First-principles data

According to r2SCAN+rVV10, TiTaGe$_2$Si$_2$ in F222, No. 22 (remark: doubtful: it includes the strain energy of another functional's geometry) has a ΔE$_f$ of -0.39 eV/atom.
At the PBE level, VMoC$_2$ in P4/mmm, No. 123 shows a ΔE$_f$ of -0.20 eV/atom.